r²SCAN+D3(BJ) gives Sn<sub>4</sub>VTe<sub>10</sub> in P-3m1 (remark: doubtful: it relaxed to a cell whose proportions differ from the given one's by over 8%) a net magnetic moment μ of 0.10 μB per atom.

r²SCAN gives La<sub>8</sub>As<sub>4</sub>Sb<sub>3</sub>P in I4/mmm (+1.5% strain applied along the [001] axis) an average Poisson strain of -0.192 %.

GGA-PBEsol gives Ga<sub>4</sub>NiCo<sub>2</sub>Y in R-3m (-1% strain applied along the [0001] axis) a density of states N(E) averaged over approximately E<sub>F</sub> ± 0.2 eV of 0.578 states/eV per atom, an elastic strain energy of 0.650 meV/atom and a uniaxial stress σ (positive in tension) of -1.439 GPa.

HSE06+D3(BJ) predicts that TaZrHfTe<sub>6</sub> in Cm has a density of states N(E) averaged over approximately E<sub>F</sub> ± 0.2 eV of 0.347 states/eV per atom.